formula & space group & theory & ρ × λ (worst axis) [×10⁻¹⁶ Ω m²] \\
\hline
Mo4 Nb1 V5 & P4/mmm & DFT (r2SCAN) & 10.8 \\